crystal & space group & case & functional & remark & result \\
\hline
boron nitride & F$\bar{4}$3m & (Si$_\text{B}$–V$_\text{N}$) defect complex, in its lowest form at each charge & HSE06 & not checked against measurements & transition level above valence band (+1/0) 2.85 eV; pressure coefficient of the transition level's height above the valence band (+1/0) -4 meV/GPa; pressure coefficient of the transition level's depth below the conduction band (+1/0) 7 meV/GPa \\
a single Ti adatom on Al(111) under 1.5% of biaxial tension & - & - & transition-state theory on RPBE with r2SCAN+rVV10's prefactor & not checked against measurements; the prefactor is assumed, and may be tenfold off & rate per path of exchange with a surface atom (25 °C) 860000 s⁻¹; rate per path of exchange with a surface atom (100 °C) 1.8e+07 s⁻¹; rate per path of exchange with a surface atom (250 °C) 5.7e+08 s⁻¹; rate per path of exchange with a surface atom (400 °C) 3.9e+09 s⁻¹ \\
InSb (space group F-43m) doped with 2.3×10²⁰ cm⁻³ N occupying 1.56% of the Sb sublattice & - & periodic array of neutral dopants, at the undoped r2SCAN+rVV10 lattice, no spin-orbit coupling & TASK on r2SCAN geometries & the same calculation in HSE06 missed its lab check & computed change in the band gap on doping (between the host-like band edges) -0.403 eV \\
aqueous cleavage of the Si-C bond of Si(OH)2F-CH2SiH3 (a cluster model of SiC or SiCO) by water (helped by ethylenediamine) & - & 3 further explicit waters, etchant at 1 mol/L, associative path & r2SCAN-D4/SMD//B3LYP-D4 & this method missed its lab check & Gibbs energy barrier at 25 °C (largest rise from the reactants or any minimum reached first) 116.0 kJ/mol; log10 of the Eyring rate per bond in s⁻¹ (25 °C, 1 mol/L of etchant) -7.5 \\
amorphous In-Zn-O with In:Zn = 1:5 & - & Zn atom (neighbours O at 1.87, 1.92, 1.99 and 2.43 Å; nearest metal Zn at 2.60 Å; 2.4 Å from the defect) at interstitial H (charge +1; as a hydroxyl; nearest metals Zn at 2.4 Å, Zn at 2.4 Å, Zn at 2.5 Å, In at 2.7 Å and Zn at 2.7 Å) & HSE06 on r2SCAN geometries & such values missed their lab check; a learned potential made the glass & quadrupole coupling C_Q of ⁶⁷Zn 45.2 MHz; field-gradient asymmetry η 0.32 \\
WO3 & P21/c & As on O's site, on the 4e site with 2 W neighbours at a mean 1.91 Å & r2SCAN & - & Bader charge of the As atom (defect charge +7) 2.85 e \\
a-InGaZnO (In:Ga:Zn = 2:1:2) & - & Zn atom (bonded to 4 O at 1.85 to 2.08 Å), defect-free, quenched sample 5 & HSE06 on r2SCAN geometries & such values missed their lab check; a learned potential made the glass & quadrupole coupling C_Q of ⁶⁷Zn -32.0 MHz \\
BAs (space group F-43m) doped with 5.7×10²⁰ cm⁻³ Zn occupying 1.56% of the B sublattice & - & periodic array of neutral dopants, at the undoped r2SCAN lattice, no spin-orbit coupling & r2SCAN & not checked against measurements & number of free holes per dopant 1 \\
heterobilayer of HfSSe over GaSe, AbbA BcA stacked, with the HfSSe layer's S, Hf and Se planes in that order going up & - & sites lettered from the bottom, anions in capitals, strained to a common lattice & r2SCAN+rVV10 & not checked against measurements & valence band maximum relative to the vacuum above (at 0.17 of the way from Γ to K) -6.081 eV; share of the valence band maximum on layer 1 from the bottom 88 %; share of the valence band maximum on layer 2 from the bottom 12 %; conduction band minimum relative to the vacuum above (at M) -5.010 eV; share of the conduction band minimum on layer 1 from the bottom 1 %; share of the conduction band minimum on layer 2 from the bottom 99 % \\
single germanium atom on the (111) face of rhodium & - & - & PBEsol & not checked against measurements & adsorption energy from the free atom (negative if bound) -5.519 eV \\
reaction Ir(CO)2* → Ir(CO)* + CO* on Si-terminated IrSi(011) (axes b < a < c) precovered with 15.3 Si per nm² & - & 1.57 nm² cell & RPBE//rev-vdW-DF2 & the barrier may be too high, as the path starts above the reactants' lowest state; the surface itself rearranges; the layer is metastable; the clean surface was searched harder than the layer & energy of the transition state less that on the clean surface, both relative to the gas -0.55 eV \\
Ti(0001) (clean surface) & - & surface Ti atom (bonded to H and 9 Ti; 0.1 Å below the adsorbate-free surface's top heavy atom; one of 2 alike) beside the adsorbed product of the step SiH4 → SiH3* + H*, coverage 0.84 per nm² & r2SCAN+rVV10 & the product may have lower forms & bond length Ti-H 1.96 Å; shortest bond length Ti-Ti 2.74 Å; longest bond length Ti-Ti 3.00 Å \\
anatase TiO2 & I41/amd & Bi on Ti's site, charge 0, spin 1/2, about D2d symmetry, nucleus: Ti with 6 O at 1.88 to 1.99 Å, 6.19 Å from the atom with the most spin, mean of 4 alike & DD-PBE0 on HSE06 geometries & this charge is never the stable one & isotropic ⁴⁷Ti hyperfine coupling a -1.97 MHz; axial ⁴⁷Ti hyperfine coupling b (A∥ = a + 2b) -0.19 MHz; quadrupole coupling eQVzz/h of ⁴⁷Ti -10.4 MHz; net spin on the atom (in its Voronoi cell) 0.002 electrons \\
otherwise unpassivated Ge(001)-(2×1) & - & reaction SiHCl2* → SiCl2* + H* (decomposition of an adsorbed fragment; the group's H moves to a surface Ge atom that is bonded to its site, and its Si atom bonds to a surface Ge atom that is bonded to its site) at neighbouring atoms of two dimers in one row (Ge-SiHCl2 and Ge-H), 2.56 nm² cell & r2SCAN+rVV10 & the reference surface relaxed to a lower form & H-Ge distance at the transition state (a bond that the reaction forms) 1.60 Å; Si-Ge distance at the transition state (a bond that the reaction forms) 2.55 Å; Si-H distance at the transition state (a bond that the reaction breaks) 2.19 Å; lower bound on the transition state's imaginary frequency 238 cm-1 \\
sinoite (disilicon dinitride oxide) & - & K$_\text{i}$ defect, in the lowest form on its migration path & r2SCAN & not checked against measurements & relaxation volume (charge +1, Fermi level at the valence band top) 10.3 Å³; relaxation volume (charge +1, Fermi level at the conduction band bottom) 20.9 Å³ \\
magnesia & - & Tc$_\text{Mg}$ defect, charge +2, spin 3/2, about Oh symmetry, nucleus: Tc with 6 O at 2.02 Å, part of the defect and with the most spin & PBEsol on HSE06 geometries & - & net spin on the atom (in its Voronoi cell) 2.196 electrons \\
aqueous [Ru(C2H8N2)2(H2O)2]²⁺ & - & octahedral, singlet, ligand bound by 4 amine N; ligand, in any protonation state: ethylenediamine & ωB97M-V/SMD//B3LYP-D4 with no outer waters & - & HOMO energy -7.728 eV; LUMO energy (may be a diffuse state) 0.592 eV; continuum solvation energy -779.6 kJ/mol; dipole moment (about the center of mass) 3.16 D \\
bixbyite indium(III) oxide & - & (F$_\text{O}$–V$_\text{In}$) defect complex, on the In site with 6 O neighbours at a mean 2.19 Å, net spin 1 μB at charge -1 and 0 μB at charge -2 & DD-r2SCAN & one charge is never the lowest (negative U); the host also self-traps holes; from an extrapolated curve; such barriers missed their lab check, and real ones can be far lower & classical capture barrier from the configuration-coordinate curves (hole capture at charge -2) 0.35 eV \\
amorphous In-Zn-O with In:Zn = 1:2 & - & Zn atom (bonded to 3 O and 1 H; to 4 O without the defect; 1.65 Å from the defect) at an O vacancy holding one H (charge +1; as H on metal; the missing O was bonded to 3 Zn; nearest metals Zn at 1.7 Å, Zn at 1.8 Å, Zn at 2.7 Å, Zn at 2.9 Å and Zn at 3.2 Å) & r2SCAN & such values missed their lab check; a learned potential made the glass & quadrupole coupling C_Q of ⁶⁷Zn 10.6 MHz; field-gradient asymmetry η 0.50 \\
Ge-O bond breaking by H$_{3}$PO$_{4}$(aq) in GeO$_{2}$ modeled as a Ge(OH)$_{3}$-OGe(OH)$_{3}$ cluster & - & 6 further explicit waters, etchant at 1 mol/L, an alternative to the lowest path found, associative path & r2SCAN-D4/SMD//B3LYP-D4 & this method missed its lab check; rough, as a constrained structure stands in for a saddle & Gibbs energy barrier at 25 °C (largest rise from the reactants or any minimum reached first) 39.8 kJ/mol \\
RuCl4* + Si* → RuCl3* + SiCl* on Ru(0001) (11.8 Si/nm² precoverage) & - & 1.02 nm² cell & r2SCAN+rVV10//rev-vdW-DF2 & the same calculation in rev-vdW-DF2 missed its lab check on clean surfaces' barriers; it may split as it lands; the layer has a lower arrangement that the search missed; the barrier may be too high, as the path starts above the reactants' lowest state; the surface itself rearranges; a lower path, on which other bonds change too, may exist; only an estimate, as no saddle converged & activation barrier from the separately adsorbed reactants 1.85 eV \\
loss of one H atom from adsorbed (CH$_{3}$)$_{3}$CNH$_{2}$ to the Mo(110) surface, leaving CH$_{3}$C(CH$_{2}$)(CH$_{3}$)NH$_{2}$* and H*, at a C$_{6}$H$_{6}$ precoverage of 1.7 per nm² & - & 1.75 nm² cell & r2SCAN+rVV10//rev-vdW-DF2 & the same calculation in rev-vdW-DF2 missed its lab check on clean surfaces' barriers & activation barrier from the adsorbed reactant 0.57 eV \\
gaseous Te(NEtMe)2 & - & name: bis(ethylmethylamido)tellurium & G0W0@ωB97X-D3(BJ)//ωB97X-D3(BJ) & not checked against measurements & binding energy of occupied level 14 (counted from the highest, with levels of like energy grouped) 15.7 eV; binding energy of occupied level 15 (counted from the highest, with levels of like energy grouped) 16.2 eV; binding energy of occupied level 16 (counted from the highest, with levels of like energy grouped) 18.0 eV; binding energy of occupied level 17 (counted from the highest, with levels of like energy grouped) 19.3 eV; binding energy of occupied level 18 (counted from the highest, with levels of like energy grouped) 20.5 eV; binding energy of occupied level 19 (counted from the highest, with levels of like energy grouped) 21.6 eV \\
a-InGaZnO (In:Ga:Zn = 1:4:1) & - & In atom (bonded to 5 O; to 6 O without the defect; 2.38 Å from the defect) at an O vacancy holding two H (charge +2; as one H on metal and a hydroxyl; the missing O was bonded to 1 In, 1 Ga and 2 Zn; nearest metals Zn at 1.9 Å, Zn at 2.0 Å, Ga at 2.2 Å, In at 2.4 Å and Ga at 3.5 Å) & r2SCAN & such values missed their lab check, which had only other elements; a learned potential made the glass; the structure isn't a minimum in HSE06 & quadrupole coupling C_Q of ¹¹⁵In 273 MHz; field-gradient asymmetry η 0.48 \\